Calculated properties

## CrS (P6_3/mmc)
MS-PBEl results
remark: not the ground state
magnetic moment: 2.0 μB/atom